Calculated properties

PBEsol run on Co2FeScC (No. 123), neutral carbon vacancy defect, 30-atom supercell, referenced to the pure elements finished: formation energy = 1.38 eV
MACE-MPA-0 (machine-learned potential) run on La6AsP2Se3 (C2/m), neutral As interstitial, 36-atom cell, from the pure elements finished: formation energy = 2.12 eV
rMS-RPBEl run on In3Zr5 (No. 193), neutral indium-on-zirconium antisite defect (8-fold site), 32-atom supercell, Zr-rich conditions (remark: doubtful: it includes the strain energy of another functional's geometry) finished: formation energy = 1.48 eV
r2SCAN run on Pt3Cu (C2/m), neutral Pt vacancy (next to 12 Pt), 36-atom cell, Pt-rich finished: formation energy = 0.79 eV
r2SCAN run on In2Pd9Y (No. 123), neutral oxygen interstitial, 24-atom supercell, referenced to the pure elements finished: formation energy = -0.79 eV
r²SCAN+D3(BJ) run on AlSc4YN6 (No. 6), neutral scandium vacancy defect (site 2 of 4), 24-atom supercell, referenced to the pure elements finished: formation energy = 10.17 eV
PBEsol run on NiMo9Si6 (No. 5), neutral silicon-on-molybdenum antisite defect (15-fold site), 32-atom supercell, referenced to the pure elements finished: formation energy = 1.39 eV
PBEsol run on ZnNiIrSr (No. 160), neutral nickel self-interstitial, 32-atom supercell, referenced to the pure elements finished: formation energy = 1.21 eV
r2SCAN run on AlPSiS, neutral silicon vacancy defect in a sheet, 48-atom supercell, referenced to the pure elements finished: formation energy = 1.94 eV
r2SCAN run on Ca2CuN2 (I4/mmm), neutral Ca interstitial, 25-atom cell, from the pure elements finished: formation energy = 1.48 eV
HSE06 run on HfGaCr3Se8 (No. 160), neutral chromium vacancy defect, 26-atom supercell, referenced to the pure elements (remark: doubtful: it includes the strain energy of another functional's geometry) finished: formation energy = 4.71 eV
r2SCAN run on Pd5MnAs (No. 123), neutral manganese self-interstitial, 28-atom supercell, referenced to the pure elements finished: formation energy = -0.04 eV